At the r²SCAN level, SrSnTe$_2$ (P4/mmm) (remark: doubtful: the cell and its end members may not have kept one structure) shows a mixing energy relative to SnTe and SrTe in the Fm$\bar{3}$m structure of 40.96 meV per atom.